DFT results

When a neutral selenium antisite on the tin site in SnGeSe4 in Pc, monoclinic (pure-element reservoirs, 36-atom supercell) is calculated with DFT-PBEsol (remark: doubtful: it relaxed to a cell whose proportions differ from the given one's by over 8%), the formation energy is 2.13 eV.

We ran SevenNet-l3i5+D3(BJ) (machine-learned potential) on a neutral Si vacancy (next to 3 C) in Si7C4Ge3 in R3 (42-atom cell, from the pure elements) and found that its formation energy is 1.29 eV.

When a neutral tellurium antisite on the titanium site in ZrTiAs2Te2 in Imm2, orthorhombic (pure-element reservoirs, 30-atom supercell) is calculated with DFT (r2SCAN), the formation energy is 4.75 eV.

When a neutral nickel antisite on the zirconium site (11-fold site) in Zr2TiPd2Ni2As4 in P1, triclinic (pure-element reservoirs, 33-atom supercell) is calculated with MACE-MPA-0 (machine-learned potential), the formation energy is 2.62 eV.